LaYV<sub>2</sub>O<sub>8</sub> (space group #119)
functional: HSE06 hybrid DFT
cell volume per atom: 14.2 Å3/atom

LaNiIn<sub>4</sub>(150) surface (space group #63), spin polarization neglected
functional: r2SCAN meta-GGA
surface formation energy: 0.87 J/m2